{"compound": "molecule of O2 occupying an interstice of a low-density amorphous InGaZnO4 network (mass density 4.75 g/cm³)", "system": "void-adjacent site where it sits as triplet O2 in charge state 0, neither O bonded to a metal", "method": "HSE06", "remark": "a learned potential made the glass; not checked against measurements, and a related check on crystals missed; one site in one model", "(1-/0) CTL below the CBM [eV]": 0.63}
{"compound": "fluorine incorporated in place of oxygen in the amorphous In2O3 network", "system": "at an O position whose bonds to In were 2.12, 2.12, 2.18 and 2.25 Å long before the defect was created", "method": "r2SCAN", "remark": "a learned potential made the glass; not checked against measurements; one site in one model; the ion has left its site, so it's more like an interstitial near a neutral vacancy; in a larger cell the conduction band may take its electrons", "(1-/1+) CTL below the CBM [eV]": -1.51}
{"compound": "self-trapped holes (a peroxide at charge +2) in amorphous In-Zn oxide (In:Zn = 1:1)", "system": "on atoms within a few Å of an O site at the top of the valence band, originally bonded to Zn at 1.97 Å, Zn at 2.05 Å, In at 2.15 Å, In at 2.19 Å", "method": "DD-PBE0", "remark": "a learned potential made the glass; not checked against measurements, and a related check on crystals missed; one site in one model; includes a lasting rearrangement of the glass", "(0/2+) CTL below the CBM [eV]": 1.30, "(0/2+) CTL above the VBM [eV]": 1.46}
{"compound": "interstitial O in amorphous In-Zn oxide (In:Zn = 1:5)", "system": "at a site where it rests at charge 0 as a peroxide ion, with O bonded to In at 2.19 Å, Zn at 2.32 Å, and O bonded to Zn at 1.99 Å, Zn at 2.02 Å, In at 2.34 Å", "method": "HSE06", "remark": "a learned potential made the glass; not checked against measurements, and a related check on crystals missed; the RPA puts such levels lower in energy; one site in one model; includes a lasting rearrangement of the glass", "(2-/0) CTL below the CBM [eV]": 1.05}